Simulation summary

SevenNet-l3i5 (machine-learned potential) gives MnIrCo4 (F-43m) a bulk modulus of 287 GPa.
DFT-PBEsol predicts that tetragonal ordered Al₀.₅In₀.₅Sc (P4/mmm, no. 123) (remark: doubtful: differences from other cells or methods may come from unequal k-meshes, smearings or other settings) has a bulk modulus of 78 GPa.
PET-OMAD-S (machine-learned potential) predicts that tetragonal sodium aluminum selenide NaAlSe₂ (I-42d, no. 122) has a bulk modulus of 29 GPa.
PET-OMAD-S (machine-learned potential) gives cubic Rb₄H₃Cl (Pm-3m, no. 221) a bulk modulus of 12 GPa.
SOGGA predicts that tetragonal yttrium scandium indium nitride YSc₂InN₄ (P4/mmm, no. 123) has a bulk modulus of 191 GPa.
DFT-PBEsol gives hexagonal yttrium titanium boride YTiB₄ (P6/mmm, no. 191) a bulk modulus of 212 GPa.
GFN1-xTB (tight binding) gives GaAl2P3 (Imm2) a bulk modulus of 67 GPa.
PET-OMat-S (machine-learned potential) predicts that tetragonal intermetallic Ag₂NiCu (P4/mmm, no. 123) has a bulk modulus of 121 GPa.